According to DFT (r2SCAN), a neutral Ca vacancy (site 2 of 2) in Ca2Au2PSb (space group P3m1) (24-atom cell) has an average displacement of first-nearest-neighbor atoms away from the defect site of -0.132 Å and a maximum change in position of a host atom of 1.705 Å.
At the HISS level, a neutral Ga vacancy (5-fold site) in Ca2CuGa3Al4 (space group P-4m2) (30-atom cell) shows a DOS within ~0.4 eV of E_F of 0.261 states/eV per atom.
According to TM, BaTaNb3O6 (space group I4/mmm) (remark: doubtful: it includes the strain energy of another functional's geometry) has an enthalpy of formation of -2.55 eV/atom.
At the DFT (r2SCAN) level, a substitutional sodium impurity at the calcium site in Ca2CuRh3Sb4 (space group C222) (sublattice concentration 1/6) shows a DOS within ~0.4 eV of E_F of 0.514 states/eV per atom.
According to hybrid DFT (HSE06), neutral interstitial sulfur in BeCdSSe (space group P3m1) (cell size N_atoms = 36) has a theoretical largest spacing between adjacent energy levels near the Fermi level of 2.103 eV and a theoretical ε(lowest unoccupied) − ε(highest occupied) of 2.103 eV.
According to r²SCAN+D3(BJ), a substitutional tin impurity at the phosphorus site (next to 4 Al) in Al5GaN3P3 (space group P3m1) (sublattice concentration 1/12) (remark: doubtful) has a total spin magnetic moment of the cell of 0.000 μ_B and a maximum local spin moment of 0.000 μ_B.
At the BEEF-vdW level, the (11-20) surface of AlAs3Ga4N2 (space group R3m) (slab thickness = 7.3 Å) shows an ionization potential of 5.29 eV.
At the DFT (LDA) level, Al2In2PSb3 (space group P1) shows a theoretical ε(lowest unoccupied) − ε(highest occupied) of 0.160 eV.